WC predicts that Li6Be3Si2Ge (space group Imm2) (remark: doubtful: the gap is so narrow that the bands may be inverted) has a hole eff. mass (directional harmonic avg.) of 0.115 m₀. r²SCAN gives the (10-11) ZrCr6Ge6 surface (space group P6/mmm, no. 191) (t_film = 3.8 Å) a density of electronic states g(E) within roughly 0.2 eV on either side of the Fermi level of 0.467 states/eV per atom. HSE gives the (10-10) surface of YPtNi (space group P-62m) (5.9 Å film) (remark: doubtful: it includes the strain energy of another functional's geometry) a surface energy per unit area of 1.65 J/m^2. HSE predicts that FeNiB (space group Pnma, no. 62) has a density of electronic states g(E) within roughly 0.4 eV on either side of the Fermi level of 0.171 states/eV per atom, a spin polarization near the Fermi level of -17.36 % and a maximum atom-resolved spin moment of 3.107 μB. LAK predicts that the (110) surface of Li2CaI4 (space group C2/m) (4.3 Å film) (remark: doubtful: it includes the strain energy of another functional's geometry) has a surface energy per unit area of 0.22 J/m^2. HISS predicts that ScHfPt (space group Pnma, no. 62) has a density of electronic states g(E) within roughly 0.4 eV on either side of the Fermi level of 0.379 states/eV per atom. r²SCAN predicts that the (11-20) BaZn2Al surface (space group R-3m, no. 166) (t_film = 4.4 Å) has a mean nearest-neighbour distance of 2.778 Å, a slab thickness between the outermost nuclei of 2.663 Å and a shortest interatomic distance d_min of 2.595 Å. LDA gives InAlGaP2As (space group C2, no. 5) a hole eff. mass (directional harmonic avg.) of 0.173 m₀. HSE predicts that Cs3K2AgSb2 (space group R-3m, no. 166) has a calculated direct band gap of 1.943 eV. r²SCAN predicts that the (11-20) LaZnSi surface (space group P-6m2, no. 187) (t_film = 4.2 Å) has a mean nearest-neighbour distance of 2.618 Å, a slab thickness between the outermost nuclei of 2.392 Å and a shortest interatomic distance d_min of 2.363 Å. HSE predicts that a neutral Au-site vacancy (VAu) (next to 8 Ag and 4 Au) in Au5Ag4In2 (space group Pbam, no. 55) (44-atom host supercell) has a density of electronic states g(E) within roughly 0.4 eV on either side of the Fermi level of 0.244 states/eV per atom. GGA-PBEsol gives BaInAs (space group Pnma, no. 62) a formation enthalpy of -0.82 eV/atom. WC predicts that Y3IrNi2Al3 (space group P-62m, no. 189) has a density of electronic states g(E) within roughly 0.4 eV on either side of the Fermi level of 0.789 states/eV per atom. GGA-PBEsol predicts that the (100) Mg4NiO5 surface (space group C2/m, no. 12) (t_film = 17.1 Å) has a workfunction of 4.16 eV. HSE gives K5LiAs2 (space group R-3m, no. 166) an average electron effective mass of 0.17 m₀. LDA predicts that Bi substituting for V (next to 6 Se) in Mo2V2S3Se5 (space group P3m1) (1 in 6) (remark: doubtful: it includes the strain energy of another functional's geometry) has a substitutional energy of 4.09 eV. r2SCAN+D3(BJ) predicts that Sn substituting for Ge (4-fold site) in Sr2MgAu4Ge3 (space group C222) (1 in 9) has a density of electronic states g(E) within roughly 0.4 eV on either side of the Fermi level of 0.385 states/eV per atom. PET-OMat-S (machine-learned potential) predicts that TlSe-type InGaSe2 has a formation enthalpy of -0.50 eV/atom. r2SCAN+D3(BJ)-ATM gives Ba on the Rb site (BaRb) in CsRbBr2F2 (space group I4mm, no. 107) (site fraction 1/5) a calculated largest spacing between adjacent energy levels near the Fermi level of 1.073 eV and a calculated occupied-unoccupied gap of 1.073 eV. HSE predicts that the (11-20) ScAuGa surface (space group P63/mmc, no. 194) (t_film = 8.8 Å) has a density of electronic states g(E) within roughly 0.2 eV on either side of the Fermi level of 0.405 states/eV per atom. r²SCAN gives S on the O site (SO) (3-fold site) in PdAgO3 (space group Cmmm, no. 65) (site fraction 1/18) a density of electronic states g(E) within roughly 0.4 eV on either side of the Fermi level of 0.365 states/eV per atom. PET-OMat-S (machine-learned potential) gives Mg2CuInS4 (space group I-42m, no. 121) (remark: without LO-TO splitting) a highest-frequency Γ mode without LO–TO splitting of 342 1/cm. GGA-PBEsol gives a neutral Co vacancy (next to 2 Ag, 4 Co and 6 Cu) in Co3Ag2Cu3 (space group Cm) (24-atom cell) a density of electronic states g(E) within roughly 0.4 eV on either side of the Fermi level of 0.998 states/eV per atom, a spin polarization near the Fermi level of -66.75 %, a total spin magnetic moment of the cell of 13.37 μB and a maximum atom-resolved spin moment of 1.717 μB. GGA-PBEsol predicts that Ta on the Zr site (TaZr) in Zr2TiSn (space group P4/mmm, no. 123) (site fraction 1/16) has a density of electronic states g(E) within roughly 0.4 eV on either side of the Fermi level of 1.179 states/eV per atom. r²SCAN gives Te on the Cu site (TeCu) (site 2 of 2) in kesterite Cu2ZnGeS4 (space group I-4, no. 82) (site fraction 1/8) a total spin magnetic moment of the cell of 1 μB and a maximum atom-resolved spin moment of 0.221 μB. PET-OMat-S (machine-learned potential) gives Mn substituting for Cr in CrPt5 (space group Amm2) (1 in 6) a substitutional energy of -0.44 eV. HSE predicts that La2Au3AgAl4 (space group P-4m2, no. 115) has a calculated band gap of 0.00 eV. GGA-PBEsol predicts that HfGe (space group Cmcm) has a density of electronic states g(E) within roughly 0.2 eV on either side of the Fermi level of 0.313 states/eV per atom and an avg. Fermi velocity v_F of 4.681 10⁵ m/s. optB88-vdW gives a neutral Sr vacancy in SrZnBi2 (space group I4/mmm) (32-atom cell, from the pure elements) (remark: doubtful: it includes the strain energy of another functional's geometry) a formation enthalpy of 2.68 eV. r2SCAN50 gives In on the Pb site (InPb) in PbB4O7 (space group Pmn21, no. 31) (site fraction 1/4) a calculated occupied-unoccupied gap of 4.561 eV, a total spin magnetic moment of the cell of 1 μB and a maximum atom-resolved spin moment of 0.279 μB. HSE gives Cs3Ag3P2 (space group R-3m, no. 166) a VRH shear modulus G of 7.24 GPa, a polycrystalline Young's modulus (Hill) of 19.41 GPa, a stiffness matrix element C11 of 30.47 GPa, a stiffness matrix element C12 of 10.31 GPa, a stiffness matrix element C13 of 16.62 GPa and a stiffness matrix element C33 of 39.33 GPa. GGA-PBEsol gives Sr2CaAu2 (space group P4/mbm, no. 127) a formation enthalpy of -0.64 eV/atom.